compound & symmetry & system & theory & result \\
\hline
Ni$_{2}$IrSn$_{4}$ & No. 166 & 193Ir Mössbauer effect & DFT (r2SCAN) & quadrupole splitting (Ir) -3.76 mm/s; field gradient Vzz (Ir) -24.4 ×10²¹ V/m²; field gradient's asymmetry (Ir) 0.00 \\
La$_{3}$Rh$_{7}$Pt$_{2}$ & No. 166 & - & DFT (r2SCAN) & field gradient Vzz (Pt) -13.2 ×10²¹ V/m²; field gradient's asymmetry (Pt) 0.00 \\